Calculated properties

surface reaction Ni(CH2CHCH2)2_ads → Ni(CH2CHCH2)_ads + CH2CHCH2_ads over Ni(111) by optB88-vdW//rev-vdW-DF2 (remark: this method puts whole depositions too far uphill) => ΔE_rxn (species adsorbed separately) -0.21 eV
dissociation of adsorbed CHNH into adsorbed CH and NH on the Al-terminated Al3Ta(110) surface by r2SCAN+rVV10//rev-vdW-DF2 (remark: not checked against measurements) => ΔE_rxn (species adsorbed separately) -0.99 eV
clean Si(001) 2×1, reaction InCl3(g) → InCl2* + Cl* (dissociative adsorption; the two halves go to neighbouring atoms of two dimers in one row) at whichever two nearby dimer atoms give the lowest path (bare Si and bare Si), lateral cell area of 2.36 nm² by RPBE//r2SCAN+rVV10 (remark: not checked against measurements; a state with two lone dangling bonds may have a lower, spin-polarized form; other bonds change too; the path was followed in a higher electronic state) => energy of reaction, from isolated reactants to product -2.41 eV
reaction SiCl2N(CH3)2(a) → SiClN(CH3)2(a) + Cl(a) on IrSi(011), Si termination, b < a < c axis convention by RPBE//rev-vdW-DF2 (remark: not checked against measurements) => ΔE_rxn (species adsorbed separately) -0.63 eV
the reaction Al(N(CH3)2)3* + TiBr4* → Al(N(CH3)2)3Br* + TiBr3* on Al-terminated γ-TiAl(110) by optB88-vdW//rev-vdW-DF2 (remark: this method puts whole depositions too far uphill) => ΔE_rxn (species adsorbed separately) 0.20 eV
oxygen transfer from adsorbed MoO2I2 to the Si-terminated (10-11) surface of hexagonal MoSi2 to form adsorbed MoOI2 by r2SCAN+rVV10//rev-vdW-DF2 (remark: this method puts whole depositions too far uphill) => ΔE_rxn (species adsorbed separately) -0.51 eV
step in which adsorbed CH2CH2CCCHCHC and adsorbed O react to give adsorbed CHCH2CCCHCHC and adsorbed OH on Ir(211) by r2SCAN+rVV10//rev-vdW-DF2 (remark: not checked against measurements) => ΔE_rxn (species adsorbed separately) -0.05 eV
surface reaction RuO(OH)_ads → RuO_ads + OH_ads over Ru(0001) by optB88-vdW//rev-vdW-DF2 (remark: this method puts whole depositions too far uphill) => ΔE_rxn (species adsorbed separately) 0.30 eV
a-TiO2 (4.1 OH/nm²), reaction MoCl5 → MoCl4* + Cl* at a full inhibitor layer of (dimethylamino)trimethylsilane (bound by SiMe3(NMe2) + H* → SiC3H9* + C2H7N; 3.4 per nm²), slab cell with a surface area of 1.46 nm² by r2SCAN+rVV10 (remark: not checked against measurements; one patch of a glass that a learned potential made) => ΔE_rxn (separated reactants → adsorbed products) -0.72 eV
the reaction cyclo[CH(SiCl2)CHCHCHCH]* → cyclo[CH(SiCl)CHCHCHCH]* + Cl* on Ni-terminated δ-Ni2Si(100) (axes b < a < c) by r2SCAN+rVV10//rev-vdW-DF2 (remark: not checked against measurements) => ΔE_rxn (species adsorbed separately) -0.13 eV
reaction MoCpN(CO)* → MoCp(CO)* + N* on Mo(110) by optB88-vdW//rev-vdW-DF2 (remark: this method puts whole depositions too far uphill; close to its periodic image, so may depend on the cell's size) => ΔE_rxn (species adsorbed separately) 0.63 eV
the reaction Ti(N(CH3)2)2Cp(NH)* → Ti(N(CH3)2)Cp(NH)* + N(CH3)2* on N/Ti-terminated TiN(100) by optB88-vdW//rev-vdW-DF2 (remark: this method puts whole depositions too far uphill) => ΔE_rxn (species adsorbed separately) -0.64 eV
methylated amorphous SiO2 with 2.8 Si-CH3/nm² and 1.4 OH/nm² (model of SiOCH), reaction O-H* + HfCp(OMe)3 → O-Hf(C5H5)(OMe)2* + MeOH (HfCp(OMe)3 = (cyclopentadienyl)trimethoxohafnium), slab cell with a surface area of 1.45 nm² by ωB97M-V//r2SCAN+rVV10 (remark: not checked against measurements; one patch of a glass that a learned potential made; the slab may have a lower form) => ΔE_rxn (separated reactants → adsorbed products) -1.47 eV, E(separated products) − E(separated reactants) -0.86 eV, E_des of the gaseous product 0.60 eV
CH2C* → CHC* + H* on the Si-terminated tetragonal WSi2(112) surface by r2SCAN+rVV10//rev-vdW-DF2 (remark: not checked against measurements; the surface itself rearranges) => ΔE_rxn (species adsorbed separately) -0.32 eV
SiBr2CH3* → SiBrCH3* + Br* on the Si-terminated NbSi2(10-12) surface by rev-vdW-DF2 (remark: not checked against measurements) => ΔE_rxn (species adsorbed separately) -0.42 eV
reaction SiClF(a) → SiF(a) + Cl(a) on PtSi(011), Si termination, b < a < c axis convention by optB88-vdW//rev-vdW-DF2 (remark: not checked against measurements) => ΔE_rxn (species adsorbed separately) -0.33 eV
clean Cu(111), reaction AcOH → OAc* + H* (by O-H scission; AcOH = acetic acid), slab cell with a surface area of 0.88 nm² by optB88-vdW//r2SCAN+rVV10 (remark: not checked against measurements) => ΔE_rxn (separated reactants → adsorbed products) -0.79 eV
otherwise clean Si(001)-2×1 with one C atom occupying the closest equivalent top site that is not bonded to the site, reaction BH2* → BH* + H* (decomposition of an adsorbed fragment; the group's H moves to a surface Si atom that is three or more bonds from its site, and its B atom bonds to a surface Si atom that is bonded to its site) at the two atoms of one dimer (Si-BH2 and Si-H), lateral cell area of 2.36 nm² by RPBE//r2SCAN+rVV10 (remark: not checked against measurements; the reference surface relaxed to a lower form; the surface rearranged as it relaxed) => net energy change on reaction, ΔE 0.50 eV, reaction energy to the product, at the best site found -0.65 eV
clean Co(0001), reaction MoCl5 → MoCl4* + Cl* (dissociative adsorption), lateral cell area of 0.84 nm² by RPBE//r2SCAN+rVV10 (remark: not checked against measurements; its electronic state is in doubt) => energy of reaction, from isolated reactants to product -2.08 eV
the reaction Ir(EtCp)* → Ir* + (EtCp)* on Al/Ir-terminated IrAl(110) by optB88-vdW//rev-vdW-DF2 (remark: this method puts whole depositions too far uphill) => ΔE_rxn (species adsorbed separately) 1.06 eV
*Al(CH3)3Cl → *Al(CH3)3 + *Cl on the Al/Ni-terminated NiAl(110) facet by optB88-vdW//rev-vdW-DF2 (remark: this method puts whole depositions too far uphill) => ΔE_rxn (species adsorbed separately) -0.14 eV
AlN(0001) with every outermost Al atom capped, 75% by NH2 and 25% by NH3, reaction N-H* + Ru(C6H6)(chd) → N-Ru(chd)(C6H6·H)* (Ru(C6H6)(chd) = (benzene)(1,3-cyclohexadiene)ruthenium), slab cell with a surface area of 1.00 nm² by rev-vdW-DF2//r2SCAN+rVV10 (remark: not checked against measurements; the polar slab has an unscreened field) => ΔE_rxn (separated reactants → adsorbed products) 2.04 eV
bare W(110), reaction MoO2Cl2 → MoOCl2* + O* at a full inhibitor layer of 3-hexyne (bound by hexyne → C6H9* + ½ H2; 3.4 per nm²), 1.48 nm² cell by r2SCAN+rVV10 (remark: not checked against measurements) => ΔE_rxn (separated reactants → adsorbed products) -3.28 eV
SiF2I2* → SiFI2* + F* on the Si-terminated CoSi2(111) surface by rev-vdW-DF2 (remark: not checked against measurements) => ΔE_rxn (species adsorbed separately) -0.66 eV